{"formula": "ferroelectric Pca2_1 Hf₀.₅Zr₀.₅O₂(001) film sandwiched between W(110) electrodes under short-circuit conditions", "case": "8 cation planes thick, ordered alloy, bcc W strained to fit the film, abrupt single-domain model, polarization counted from cubic fluorite, with 1 O added for each outermost cation at its top interface, polarized toward the top interface, at the interface that the polarization points away from", "xc": "r2SCAN+rVV10", "remark": "not checked against measurements", "number of contacts per unit area between film Hf and electrode W atoms [per nm²]": 15.1, "length of the shortest contact between hafnium in the film and tungsten in the electrode [Å]": 2.93, "avg. contact length, film Hf to electrode W [Å]": 3.51}
{"formula": "a-InGaZnO₄ (cooling rate 3 K/ps)", "case": "O atom (neighbours Ga at 1.80 Å (which has 3 O), In at 2.16 Å (5 O), In at 2.18 Å (6 O); 2.92 Å from the defect) at an O vacancy (charge +1; the missing O was bonded to 2 In and 1 Ga; nearest metals Ga at 1.7 Å, In at 1.9 Å, In at 2.4 Å, Zn at 3.2 Å and Zn at 3.3 Å)", "xc": "r²SCAN", "remark": "not checked against measurements; a learned potential made the glass; this form is never the stable one in HSE06", "oxygen-17 isotropic hyperfine coupling (HFC) [MHz]": -36.6, "¹⁷O hyperfine tensor eigenvalue closest to zero [MHz]": -23.9, "¹⁷O hyperfine coupling Ayy (intermediate-magnitude principal value) [MHz]": -24.2, "largest-magnitude principal value of the ¹⁷O hyperfine tensor [MHz]": -61.9}
{"formula": "the reaction CH3CH2CH2CH* → CH3CH2CH2C* + H* on Al-terminated RuAl(100)", "xc": "optB88-vdW//rev-vdW-DF2", "remark": "the same calculation in rev-vdW-DF2 missed its lab check", "activation energy (Ea) relative to the adsorbed reactant state [eV]": 1.51}
{"formula": "polar orthorhombic HfO₂", "sg": "Pca2₁, no. 29", "case": "As_{O}, site 4a, first shell 3 × Hf and 1 × O at 2.21 Å on average, μi = μi(elemental)", "xc": "HSE", "remark": "not checked against measurements", "formation energy (EF = Eg/2) [eV]": 9.26, "lowest-formation-energy charge state at midgap [e]": 1, "energy of formation for net charge +3 with the electron chemical potential at the VBM [eV]": 1.10, "energy of formation for net charge +1 with the electron chemical potential at the VBM [eV]": 6.23, "energy of formation for net charge 0 with the electron chemical potential at the VBM [eV]": 9.53, "energy of formation for net charge -1 with the electron chemical potential at the VBM [eV]": 12.88}